Simulation summary

With r2SCAN meta-GGA, we obtain for the W<sub>Hf</sub>–Sr<sub>Hf</sub> pair in ordered Hf<sub>0.5</sub>Zr<sub>0.5</sub>O<sub>2</sub> in #7 (ferroelectric orthorhombic phase with alternating (001) planes of Hf and Zr, q = 0) (remark: such values missed their lab check) an initial-state O 1s core-level binding energy shift relative to the pristine crystal for an atom 3.2 Å from the defect center (higher value of 2 inequivalent site types at that distance) of 0.49 eV, an O 1s E<sub>B</sub>(defective) − E<sub>B</sub>(pristine) in the initial-state picture for an atom 3.7 Å from the defect centre of 0.94 eV, an O 1s E<sub>B</sub>(defective) − E<sub>B</sub>(pristine) in the initial-state picture for an atom 3.8 Å from the defect centre of 0.03 eV, an O 1s E<sub>B</sub>(defective) − E<sub>B</sub>(pristine) in the initial-state picture for an atom 3.9 Å from the defect centre of 0.31 eV, an O 1s E<sub>B</sub>(defective) − E<sub>B</sub>(pristine) in the initial-state picture for an atom 4.0 Å from the defect centre of -0.47 eV and an O 1s E<sub>B</sub>(defective) − E<sub>B</sub>(pristine) in the initial-state picture for an atom 4.2 Å from the defect centre of -0.31 eV.

With RPBE + transition-state theory with a kT/h prefactor, we obtain for the Si dangling bond with one O and two C back-bonds close to the interface between a SiO<sub>2</sub> overlayer and 3C-SiC(001) (0.8 Å into the 3C-SiC from interface 1, total charge 0, reaction: Si• + H2O → Si-OH + H) (remark: one path at one site in one model; the bonds that change differ from those named; a higher saddle may be missing; more than one step, with one saddle converged; the products have a lower arrangement; not checked against measurements) a log10(k<sub>reverse</sub> [s⁻¹]) at 125 °C, incl. ZPE of 8.2 and a log10(k<sub>reverse</sub> [s⁻¹]) at 400 °C, incl. ZPE of 10.3.